2H-WS2 [P6_3/mmc], interstitial carbon atom (C(i)), growth conditions chosen to minimise the dopant's formation energy, C chemical potential 0 eV referenced to the element by r2SCAN+rVV10 with HSE06 band edges (remark: a lower state may be missing; the defect may not keep this charge in a larger cell; not checked against measurements) => formation energy in the +1 charge state with the Fermi level at the valence band maximum 4.11 eV
anatase TiO2 [I4_1/amd], interstitial sodium atom (Na(i)), growth conditions chosen to minimise the dopant's formation energy, Na chemical potential -1.44 eV referenced to the element by r2SCAN with HSE06 band edges (remark: a lower state may be missing; not checked against measurements) => formation energy in the +1 charge state with the Fermi level at the valence band maximum -1.97 eV, defect formation enthalpy with the Fermi energy at midgap -0.15 eV
zinc-blende GaP [F-43m], tantalum on the gallium site (Ta(Ga)), best-case growth conditions for incorporation, μ_Ta = -1.85 eV and μ_Ga = -0.85 eV with the elemental standard states as zero by r2SCAN with HSE06 band edges (remark: not checked against measurements) => formation energy in the +2 charge state with the Fermi level at the valence band maximum 1.82 eV, formation energy in the +1 charge state with the Fermi level at the valence band maximum 2.15 eV, formation energy in the 0 charge state with the Fermi level at the valence band maximum 2.94 eV, formation energy in the -1 charge state with the Fermi level at the valence band maximum 5.04 eV, formation energy in the -2 charge state with the Fermi level at the valence band maximum 7.42 eV, formation energy in the -3 charge state with the Fermi level at the valence band maximum 10.35 eV
cubic BAs, interstitial lithium atom (Li(i)), growth conditions chosen to minimise the dopant's formation energy, Li chemical potential -1.27 eV referenced to the element by r2SCAN with HSE06 band edges (remark: a lower state may be missing; not checked against measurements) => formation energy in the +1 charge state with the Fermi level at the valence band maximum 1.36 eV, defect formation enthalpy with the Fermi energy at midgap 2.27 eV
Ta3N5 [Cmcm], interstitial chlorine atom (Cl(i)), at Δμ(Cl) = -1.58 eV vs. the element by r2SCAN with HSE06 band edges (remark: a lower state may be missing; not checked against measurements) => formation energy in the +1 charge state with the Fermi level at the valence band maximum 2.89 eV, formation energy in the 0 charge state with the Fermi level at the valence band maximum 3.82 eV, formation energy in the -1 charge state with the Fermi level at the valence band maximum 4.52 eV, defect formation enthalpy with the Fermi energy at midgap 3.39 eV
t-ZrO2, interstitial molybdenum atom (Mo(i)), growth conditions chosen to minimise the dopant's formation energy, Mo chemical potential 0 eV referenced to the element by r2SCAN with HSE06 band edges (remark: a lower state may be missing; not checked against measurements) => formation energy in the +2 charge state with the Fermi level at the valence band maximum -3.45 eV
2H-WSe2, titanium on the tungsten site (Ti(W)), best-case growth conditions for incorporation, μ_Ti = -3.93 eV and μ_W = -1.83 eV with the elemental standard states as zero by r2SCAN+rVV10 with HSE06 band edges (remark: not checked against measurements) => formation energy in the -1 charge state with the Fermi level at the valence band maximum 1.45 eV, formation energy in the -2 charge state with the Fermi level at the valence band maximum 2.26 eV, defect formation enthalpy with the Fermi energy at midgap 0.70 eV
cubic BN, interstitial titanium atom (Ti(i)), growth conditions chosen to minimise the dopant's formation energy, Ti chemical potential -1.97 eV referenced to the element by r2SCAN with HSE06 band edges (remark: a lower state may be missing; an unsure finite-size correction; not checked against measurements) => formation energy in the +4 charge state with the Fermi level at the valence band maximum 9.04 eV, formation energy in the +3 charge state with the Fermi level at the valence band maximum 10.55 eV, formation energy in the +2 charge state with the Fermi level at the valence band maximum 11.49 eV, defect formation enthalpy with the Fermi energy at midgap 17.29 eV